Crystal & Space group & Theory & Remark & Result \\
\hline
Ba2MgGa2P4 & C2/m & r²SCAN + spin-orbit coupling & The undoped crystal's own electrons and holes change the coefficient by 10 μV/K or more up to 10¹⁹ per cm³ at 600 K and up to 10²⁰ at 900 K, and the second set's often at heavier doping and lower temperature too. Those values, of which some even have their sign reversed, hang on the gap, and on giving electrons and holes the same relaxation time. r2SCAN usually makes a gap too narrow. HSE06 gives these bands a gap of 0.91 eV & Seebeck coeff. (intrinsic, 3rd most conductive direction, 300 K) -354 uV/K; Seebeck coeff. (intrinsic, 3rd most conductive direction, 600 K) -192 uV/K; Seebeck coeff. (intrinsic, 3rd most conductive direction, 900 K) -122 uV/K \\
BeAs2 & P2_1/c, No. 14 & HSE06 + spin-orbit coupling & - & S (undoped, 900 K) 24 uV/K \\
rocksalt ScBi & - & r²SCAN + spin-orbit coupling & The undoped crystal's own electrons and holes change the coefficient by 10 μV/K or more up to 10²¹ per cm³ at 300 K, up to 10²¹ at 600 K and up to 10²¹ at 900 K, and the second set's often at heavier doping and lower temperature too. Those values, of which some even have their sign reversed, hang on the overlap, and on giving electrons and holes the same relaxation time. r2SCAN can close a real gap. HSE06 gives these bands no gap & S (undoped, 300 K) -6 uV/K; S (undoped, 600 K) -11 uV/K; S (undoped, 900 K) -16 uV/K \\
tetragonal CsAuI3 perovskite & I4/mmm, No. 139 & HSE06 + spin-orbit coupling & - & S (undoped, 600 K) -25 uV/K; S (undoped, 900 K) -25 uV/K \\
Ba2Ca2P2S & I4/mmm, No. 139 & HSE06 + spin-orbit coupling & - & intrinsic Seebeck coefficient along the a axis at 600 K -631 uV/K; intrinsic Seebeck coefficient along the a axis at 900 K -435 uV/K; thermopower S (undoped, c direction, 600 K) 697 uV/K; thermopower S (undoped, c direction, 900 K) 487 uV/K \\
zuktamrurite (FeP2) & - & r²SCAN + spin-orbit coupling & The undoped crystal's own electrons and holes change the coefficient by 10 μV/K or more up to 10¹⁹ per cm³ at 600 K and up to 10²⁰ at 900 K, and the second set's often at heavier doping and lower temperature too. Those values, of which some even have their sign reversed, hang on the gap, and on giving electrons and holes the same relaxation time. r2SCAN usually makes a gap too narrow. HSE06 gives these bands a gap of 1.54 eV & intrinsic Seebeck coefficient along the a axis at 600 K -326 uV/K; intrinsic Seebeck coefficient along the a axis at 900 K -291 uV/K; undoped b-axis Seebeck coefficient at 600 K 113 uV/K; undoped b-axis Seebeck coefficient at 900 K 115 uV/K; thermopower S (undoped, c direction, 600 K) -329 uV/K; thermopower S (undoped, c direction, 900 K) -257 uV/K \\
K2P3 & Fmmm, No. 69 & r²SCAN + spin-orbit coupling & The undoped crystal's own electrons and holes change the coefficient by 10 μV/K or more up to 10¹⁸ per cm³ at 900 K, and the second set's often at heavier doping and lower temperature too. Those values hang on the gap, and on giving electrons and holes the same relaxation time. r2SCAN usually makes a gap too narrow. HSE06 gives these bands a gap of 1.28 eV & S (undoped, 600 K) -73 uV/K; S (undoped, 900 K) -9 uV/K \\
BaTe2 & Pnma, No. 62 & r²SCAN + spin-orbit coupling & The undoped crystal's own electrons and holes change the coefficient by 10 μV/K or more up to 10¹⁸ per cm³ at 600 K and up to 10¹⁹ at 900 K, and the second set's often at heavier doping and lower temperature too. Those values, of which some even have their sign reversed, hang on the gap, and on giving electrons and holes the same relaxation time. r2SCAN usually makes a gap too narrow. HSE06 gives these bands a gap of 0.76 eV & intrinsic Seebeck coefficient along the a axis at room temperature -62 uV/K; intrinsic Seebeck coefficient along the a axis at 600 K 40 uV/K; intrinsic Seebeck coefficient along the a axis at 900 K 58 uV/K; undoped b-axis Seebeck coefficient at room temperature -431 uV/K; undoped b-axis Seebeck coefficient at 600 K -300 uV/K; undoped b-axis Seebeck coefficient at 900 K -239 uV/K \\